Computed values

When La on Hf's site next to Mg on Hf's site in HfO2 [Pca21] (in its lowest form at each charge) is calculated with HSE06 hybrid DFT (remark: the pair may not be bound; not checked against measurements), the transition level above the valence band top at a hydrostatic volume change of -1.5% (-1/-3) is 1.810 eV, the transition level above the valence band top at a hydrostatic volume change of +1.5% (-1/-3) is 1.719 eV, the transition level above the valence band top at -2% biaxial strain in the (001) plane (-1/-3) is 1.861 eV, the transition level above the valence band top at +2% biaxial strain in the (001) plane (-1/-3) is 1.662 eV, the transition level above the valence band top at -1% strain under uniaxial stress along [100] (-1/-3) is 1.744 eV and the transition level above the valence band top at +1% strain under uniaxial stress along [100] (-1/-3) is 1.778 eV.
When the phosphorus-beryllium pair (P_Si–Be_Si) in 4H-silicon carbide [P63mc, no. 186] (ground-state configuration in each charge state) is calculated with HSE06 hybrid DFT (remark: not checked against measurements), the transition level above the valence band top at a hydrostatic volume change of -1.5% (0/-1) is 0.764 eV, the transition level above the valence band top at a hydrostatic volume change of +1.5% (0/-1) is 0.794 eV, the transition level above the valence band top at -2% biaxial strain in the (001) plane (0/-1) is 0.715 eV, the transition level above the valence band top at +2% biaxial strain in the (001) plane (0/-1) is 0.722 eV, the transition level above the valence band top at -1% strain under uniaxial stress along [100] in the most favourable orientation (0/-1) is 0.724 eV and the transition level above the valence band top at +1% strain under uniaxial stress along [100] in the most favourable orientation (0/-1) is 0.755 eV.